With DFT (r2SCAN), we obtain for Ca3AgGa3 in C2/m a modulus of rigidity (G) of 21.5 GPa, a Young's modulus of 55.9 GPa, a Poisson's ratio (μ) of 0.30, a mass per unit volume of 4.24 g/cm3, a bulk modulus (K) of 47.0 GPa and a universal elastic anisotropy index of 0.65. With r2SCAN+rVV10, we obtain for C18H12CuIN6S2 in P-1 a modulus of rigidity (G) of 4.8 GPa, a Young's modulus of 12.7 GPa, a Poisson's ratio (μ) of 0.33, a mass per unit volume of 1.93 g/cm3, a bulk modulus (K) of 9.6 GPa and a universal elastic anisotropy index of 4.7. Calculations on VTi2Se4 in C2/m with DFT (r2SCAN) yield a modulus of rigidity (G) of 47.7 GPa, a Young's modulus of 116 GPa, a Poisson's ratio (μ) of 0.21, a mass per unit volume of 5.49 g/cm3, a bulk modulus (K) of 67.4 GPa and a universal elastic anisotropy index of 0.19. With DFT (r2SCAN), we obtain for Zn5CuZr6 in Immm a modulus of rigidity (G) of 42.3 GPa, a Young's modulus of 113 GPa, a Poisson's ratio (μ) of 0.34, a mass per unit volume of 7.13 g/cm3, a bulk modulus (K) of 115 GPa and a universal elastic anisotropy index of 1.4. With DFT (r2SCAN), we obtain for Nb3SiC in Cmcm a modulus of rigidity (G) of 124 GPa, a Young's modulus of 316 GPa, a Poisson's ratio (μ) of 0.27, a mass per unit volume of 7.35 g/cm3, a bulk modulus (K) of 229 GPa and a universal elastic anisotropy index of 0.36. With DFT (r2SCAN), we obtain for Ir8Y3B6 in Fmmm a modulus of rigidity (G) of 129 GPa, a Young's modulus of 327 GPa, a Poisson's ratio (μ) of 0.27, a mass per unit volume of 13.5 g/cm3, a bulk modulus (K) of 239 GPa and a universal elastic anisotropy index of 0.12. Calculations on Sn4Au4ZrHf2 in I-42m with DFT (r2SCAN) yield a modulus of rigidity (G) of 43.1 GPa, a Young's modulus of 114 GPa, a Poisson's ratio (μ) of 0.32, a mass per unit volume of 10.7 g/cm3, a bulk modulus (K) of 105 GPa and a universal elastic anisotropy index of 0.44. Calculations on MnTiO3 in Pnma with r2SCAN+U yield a modulus of rigidity (G) of 104 GPa, a Young's modulus of 268 GPa, a Poisson's ratio (μ) of 0.28, a mass per unit volume of 4.84 g/cm3, a bulk modulus (K) of 205 GPa and a universal elastic anisotropy index of 0.06. Experiment gives it a bulk modulus of 227 GPa (perovskite, GdFeO3 type (MnTiO3 III), isothermal, compressibility). Experiment gives MnTiO3 (hexagonal, R-3) a density of 4.55 g/cm³ (298 K). With r2SCAN+rVV10, we obtain for Sc2Ca2Sb2P in I4/mmm a modulus of rigidity (G) of 33.9 GPa, a Young's modulus of 84.9 GPa, a Poisson's ratio (μ) of 0.25, a mass per unit volume of 3.90 g/cm3, a bulk modulus (K) of 57.4 GPa and a universal elastic anisotropy index of 1.4. With DFT (r2SCAN), we obtain for Al5PtZr in P4/mmm a modulus of rigidity (G) of 68.2 GPa, a Young's modulus of 173 GPa, a Poisson's ratio (μ) of 0.27, a mass per unit volume of 5.82 g/cm3, a bulk modulus (K) of 123 GPa and a universal elastic anisotropy index of 0.18. With r2SCAN+rVV10, we obtain for Cu2CeNa2Te4 in C2/m a modulus of rigidity (G) of 10.2 GPa, a Young's modulus of 27.5 GPa, a Poisson's ratio (μ) of 0.35, a mass per unit volume of 5.57 g/cm3, a bulk modulus (K) of 27.8 GPa and a universal elastic anisotropy index of 1.9. With r2SCAN+U, we obtain for Mn3W(PO4)6 in R3 a modulus of rigidity (G) of 57.1 GPa, a Young's modulus of 136 GPa, a Poisson's ratio (μ) of 0.19, a mass per unit volume of 3.66 g/cm3, a bulk modulus (K) of 72.9 GPa and a universal elastic anisotropy index of 0.50. With DFT (r2SCAN), we obtain for In3Ir2Zr2Hf in Amm2 a modulus of rigidity (G) of 61.5 GPa, a Young's modulus of 161 GPa, a Poisson's ratio (μ) of 0.31, a mass per unit volume of 11.3 g/cm3, a bulk modulus (K) of 137 GPa and a universal elastic anisotropy index of 0.42. Calculations on TaTeSe in P2_1/m with r2SCAN+rVV10 yield a modulus of rigidity (G) of 23.2 GPa, a Young's modulus of 56.9 GPa, a Poisson's ratio (μ) of 0.22, a mass per unit volume of 8.58 g/cm3, a bulk modulus (K) of 28.9 GPa and a universal elastic anisotropy index of 3.2. Calculations on Ti3Nb2B6 in Cmmm with DFT (r2SCAN) yield a modulus of rigidity (G) of 213 GPa, a Young's modulus of 497 GPa, a Poisson's ratio (μ) of 0.17, a mass per unit volume of 5.77 g/cm3, a bulk modulus (K) of 248 GPa and a universal elastic anisotropy index of 0.09. Calculations on Cu2LiO2 in Pnma with DFT (r2SCAN) yield a modulus of rigidity (G) of 47.8 GPa, a Young's modulus of 124 GPa, a Poisson's ratio (μ) of 0.30, a mass per unit volume of 5.51 g/cm3, a bulk modulus (K) of 99.8 GPa and a universal elastic anisotropy index of 0.73. With DFT (r2SCAN), we obtain for AgMnLaGe2 in I-4m2 a modulus of rigidity (G) of 51.1 GPa, a Young's modulus of 128 GPa, a Poisson's ratio (μ) of 0.25, a mass per unit volume of 7.27 g/cm3, a bulk modulus (K) of 85.4 GPa and a universal elastic anisotropy index of 0.17. With DFT (r2SCAN), we obtain for Au2Pd7La3 in R-3m a modulus of rigidity (G) of 33.1 GPa, a Young's modulus of 91.0 GPa, a Poisson's ratio (μ) of 0.38, a mass per unit volume of 10.9 g/cm3, a bulk modulus (K) of 122 GPa and a universal elastic anisotropy index of 1.0. Calculations on AgZrMg2 in P4/mmm with DFT (r2SCAN) yield a modulus of rigidity (G) of 35.2 GPa, a Young's modulus of 90.3 GPa, a Poisson's ratio (μ) of 0.28, a mass per unit volume of 5.07 g/cm3, a bulk modulus (K) of 69.1 GPa and a universal elastic anisotropy index of 1.3. With DFT (r2SCAN), we obtain for Co2Sm3Ge3 in Cmcm a modulus of rigidity (G) of 55.6 GPa, a Young's modulus of 138 GPa, a Poisson's ratio (μ) of 0.24, a mass per unit volume of 8.12 g/cm3, a bulk modulus (K) of 88.5 GPa and a universal elastic anisotropy index of 0.24. With DFT (r2SCAN), we obtain for ZnCa3Sr in Cm a modulus of rigidity (G) of 10.2 GPa, a Young's modulus of 26.1 GPa, a Poisson's ratio (μ) of 0.27, a mass per unit volume of 2.36 g/cm3, a bulk modulus (K) of 19.3 GPa and a universal elastic anisotropy index of 0.58. Calculations on In4Mg7 in P-6m2 with DFT (r2SCAN) yield a modulus of rigidity (G) of 23.2 GPa, a Young's modulus of 59.5 GPa, a Poisson's ratio (μ) of 0.28, a mass per unit volume of 4.06 g/cm3, a bulk modulus (K) of 44.9 GPa and a universal elastic anisotropy index of 0.18. With r2SCAN+rVV10, we obtain for BaAu2SnSe4 in C2221 a modulus of rigidity (G) of 13.5 GPa, a Young's modulus of 35.7 GPa, a Poisson's ratio (μ) of 0.32, a mass per unit volume of 7.12 g/cm3, a bulk modulus (K) of 31.0 GPa and a universal elastic anisotropy index of 0.71. Calculations on ZnBa2B6O12 in P-1 with DFT (r2SCAN) yield a modulus of rigidity (G) of 22.4 GPa, a Young's modulus of 57.8 GPa, a Poisson's ratio (μ) of 0.29, a mass per unit volume of 3.82 g/cm3, a bulk modulus (K) of 32.2 GPa and a universal elastic anisotropy index of 4.4.